When GaBP2 [P-4m2] is calculated with PBE, the me* is 0.26 m0.